Calculated properties

In2Ni (#123) / r²SCAN / N(E) within ~0.2 eV of EF 0.486 states/eV per atom / mean Fermi speed 7.553 10⁵ m/s / Drude plasma energy ħω_p averaged over directions 6.662 eV / in-plane Drude plasma frequency 6.635 eV / ħω_p,c 6.715 eV / directionally averaged resistivity–mean free path product 9.687 10⁻¹⁶ Ω m²